Calculated properties

Calculations on CuAgAl2Se2Te2 (space group P1) with SG4 yield an electron band mass of 0.11 m_e.
Calculations on K3Ta2AsO9 (space group P-3m1) with DFT-r2SCAN yield an electron band mass of 0.71 m_e.
With optB88-vdW, we obtain for BeZn$_{3}$SeTe$_{2}$S (space group Pmm2, No. 25) an electron band mass of 0.14 m_e.
Calculations on Rb$_{2}$SeBr$_{4}$I$_{2}$ (space group C2/m, No. 12) with DFT-PBEsol yield an electron band mass of 0.31 m_e.
With DFT-PBEsol, we obtain for NaMg$_{2}$InSe$_{2}$S$_{2}$ (space group Fmm2, No. 42) an electron band mass of 0.23 m_e.
With vdW-DF3-opt1, we obtain for Cs2Te5 (space group C2/m) an electron band mass of 0.28 m_e.
Calculations on In$_{2}$Ga$_{5}$AlP$_{8}$ (space group P3m1, No. 156) with DFT-r2SCAN yield an electron band mass of 0.19 m_e.
With DFT-r2SCAN, we obtain for Sn2PtS3Se3 (space group Cm) an electron band mass of 0.78 m_e.
With DFT-PBEsol, we obtain for KYIn$_{2}$Br$_{6}$ (space group R3, No. 146) an electron band mass of 1.69 m_e.
With DFT-r2SCAN, we obtain for Cs2SnCl5I (space group I4mm) an electron band mass of 0.52 m_e.
Calculations on KAlGeO$_{4}$ (space group I$\bar{4}$, No. 82) with r2SCAN+D3(BJ)-ATM yield an electron band mass of 0.48 m_e.
Calculations on ScInTeS$_{5}$ (space group P1, No. 1) with DFT-HSE06 yield an electron band mass of 1.36 m_e.
Calculations on Sn3PbF4Br4 (space group Cm) with SOGGA yield an electron band mass of 0.32 m_e.
With LDA+U, we obtain for CdZn$_{4}$STe$_{4}$ (space group I$\bar{4}$, No. 82) an electron band mass of 0.10 m_e.
Calculations on MgBe$_{5}$S$_{2}$Te$_{4}$ (space group P3m1, No. 156) with DFT-r2SCAN yield an electron band mass of 0.40 m_e.
Calculations on MgZnO2 (space group R3m) (-1% biaxial strain in the (0001) plane) with DFT (LDA) yield an electron band mass of 0.26 m_e.
With DFT (LDA), we obtain for InGa6P5As2 (space group R3m) (remark: doubtful: the gap is so narrow that the bands may be inverted) an electron band mass of 0.06 m_e.
Calculations on Sr2MgI6 (space group C2/m) with DFT-HSE06 yield an electron band mass of 0.38 m_e.
With DFT-PBEsol, we obtain for MgHgZn2Te4 (space group Cm) an electron band mass of 0.06 m_e.
Calculations on KBa2SbO5 (space group Immm) with GAM yield an electron band mass of 0.46 m_e.
Calculations on wolframite-type gallium orthotantalate (space group P2/c, No. 13) with DFT-PBEsol yield an electron band mass of 0.90 m_e.
Calculations on CaOF (space group C2/m, No. 12) with r2SCAN+D3(BJ) yield an electron band mass of 1.34 m_e.
With DFT (LDA), we obtain for InAlPSb (space group P222$_{1}$, No. 17) an electron band mass of 0.08 m_e.
Calculations on Na$_{4}$AuBr$_{2}$Cl (space group P2/m, No. 10) with DFT (LDA) yield an electron band mass of 0.30 m_e.